First-principles data

At the rev-vdW-DF2 level, Cd₄GeO₈Si (space group P2/m) shows a m_e* of 0.15 m0.

At the DFT-r2SCAN level, SbAuF6 (space group Fm-3m) shows a m_e* of 0.49 m0.

According to DFT-HSE06, CdCu₂SiTe₄ (space group Ama2) (+4.5% shear strain between [100] and [010]) has a m_e* of 0.19 m0.

According to DFT-PBEsol, Mg₃O₁₂Si₂Ti₂Zn (space group P1) (on the lattice of Mg3ZnGe2Si2O12) (remark: doubtful) has a m_e* of 3.62 m0.

At the DFT-HSE06 level, InK₂O₄Sc (space group P-6m2) (+1% biaxial strain in the (0001) plane) shows a m_e* of 0.48 m0.

At the DFT-r2SCAN level, ZrMnO4 (space group P21/c) (on the lattice of TiMnO4) shows a m_e* of 0.60 m0.

According to DFT-r2SCAN, Ag₂CO₃ (space group P2₁/m) (+2% uniaxial strain along [001], other dimensions held) has a m_e* of 0.72 m0.

At the r²SCAN+D4+SOC level, C₁₀H₁₀O₄Te₂ (space group P-1) (at 1 GPa) shows a m_e* of 1.36 m0.

At the r²SCAN+D3(BJ) level, Ga₂O₁₁Si₃Sn (space group P1) shows a m_e* of 0.59 m0.

At the DFT-r2SCAN level, BCuHgTe₄Zn (space group I-4) shows a m_e* of 0.09 m0.

At the rev-vdW-DF2 level, HInS (space group Pm) (+2% uniaxial strain along [001], other dimensions held) shows a m_e* of 0.30 m0.

At the BLYP level, La2Te2HF (space group P-6m2) shows a m_e* of 0.63 m0.

At the TASK level, Ge₄Si₇Sn (space group P3m1) (remark: doubtful: the gap is so narrow that the bands may be inverted) shows a m_e* of 0.28 m0.

According to vdW-DF-cx, BaH₅RhSr (space group Imm2) (+2.4% uniaxial strain along [100]) has a m_e* of 0.67 m0.

At the GLLB-SC level, cassiterite (O₂Sn) shows a m_e* of 0.25 m0. Measurements on O2Sn (P42/mnm) find an electron mass of 0.3 m_e (density-of-states).

According to GLLB-SC, FOSc (space group Pmmn) (remark: doubtful) has a m_e* of 2.22 m0.

According to HLE16, 3R-CuInO₂ (+4.5% shear strain between [1-100] and [11-20]) has a m_e* of 0.41 m0.

According to DFT-PBEsol, Ag₂O₄U (space group Cmmm) has a m_e* of 4.65 m0.

According to GLLB-SC, Pb2Ti4O9F2 (space group C2/m) (+2% biaxial strain in the (010) plane, other dimensions held) has a m_e* of 1.90 m0.

According to DFT-r2SCAN, B₂MgSe₄ (space group I4/m) has a m_e* of 0.49 m0.

At the BEEF-vdW level, Cs2InBiBr6 (space group Fm-3m) shows a m_e* of 0.23 m0.

At the MS-B86bl level, AuO₂Sr (space group C2/m) (-1.5% uniaxial strain along [010]) shows a m_e* of 0.56 m0.

At the DFT-HSE06 level, F₅GaMg (space group C2/c) shows a m_e* of 0.56 m0.

At the BLYP+D3 level, Ag₂CsRbSSe (space group Amm2) shows a m_e* of 0.45 m0.

At the DFT-PBEsol level, Ca2Zr2S3O3 (space group Fmm2) shows a m_e* of 0.45 m0.

At the SCAN level, Br₄GeLi₂ (space group I4/mmm) shows a m_e* of 0.17 m0.

At the TASK level, Ca₂GaSe₄ (space group P2₁/c) shows a m_e* of 0.49 m0.

At the DFT-r2SCAN level, Br₆MgSn (space group P312) shows a m_e* of 0.26 m0.

According to DFT-PBEsol, HgKSbSr (space group P-43m) (remark: doubtful) has a m_e* of 0.51 m0.

At the DFT-HSE06 level, P₄Ru (space group C222₁) (on the lattice of FeP4) shows a m_e* of 0.33 m0.

According to SCAN, MoNb₂O₈ (space group Cmm2) (on the lattice of V2MoO8) has a m_e* of 0.76 m0.

According to rev-vdW-DF2, Mg₂O₃Zn (space group P2₁/m) (remark: doubtful: it relaxed to a cell whose proportions differ from the given one's by over 8%) has a m_e* of 0.32 m0.